Formula	Case	Functional	Remark	Mean phonon-defect scattering rate from the force-constant change alone (2 THz) [ns⁻¹]	Mean phonon-defect scattering rate from the force-constant change alone (3 THz) [ns⁻¹]	Mean phonon-defect scattering rate from the force-constant change alone (4 THz) [ns⁻¹]	Mean phonon-defect scattering rate from the force-constant change alone (6 THz) [ns⁻¹]	Mean phonon-defect scattering rate from the force-constant change alone (8 THz) [ns⁻¹]	Mean phonon-defect scattering rate from the force-constant change alone (12 THz) [ns⁻¹]
3C-SiC	gold in an interstitial position, defects of charge +1 at 1 × 10²⁰ cm⁻³, no scattering by free electrons or holes	r2SCAN + T-matrix and Boltzmann transport	this method missed its lab check on dopants that give free carriers; the defect's scattering is probably a little low	0.12	0.74	3.2	42	160	200